Within rev-vdW-DF2//r2SCAN+rVV10, AlEt3 adsorbed on hydroxylated monoclinic HfO2(001), with 7.6 bridging OH per nm² (molecular adsorption, coverage 0.95 nm⁻²) (remark: not checked against measurements; counts from the monomer, though the vapour can be largely dimers) is found to have an E_ads (negative for stable adsorption) of -1.62 eV.
Within optB88-vdW//rev-vdW-DF2, (CH3)2NNH2 adsorbed on F-precovered Rh(111) with 9.9 F atoms per nm² (lateral cell area: 1.01 nm²) (remark: the same calculation in rev-vdW-DF2 missed its lab check on clean surfaces) is found to have an adsorption energy (negative values indicate binding) of -3.21 eV and a change in adsorption energy relative to the clean surface (positive = weaker binding) of -1.49 eV.
Within optB88-vdW//rev-vdW-DF2, MoOCl3 adsorbed on O-precovered Mo(110) with 10.7 O atoms per nm² (lateral cell area: 1.12 nm²) (remark: the same calculation in rev-vdW-DF2 missed its lab check on clean surfaces; the layer rearranges into a higher form than its reference, and a lower one may exist; an adsorbed state may be short-lived; it may split as it lands; a ligand has nearly left the adsorbed molecule; the layer has a lower arrangement that the search missed) is found to have an adsorption energy (negative values indicate binding) of -3.02 eV and a change in adsorption energy relative to the clean surface (positive = weaker binding) of 2.26 eV.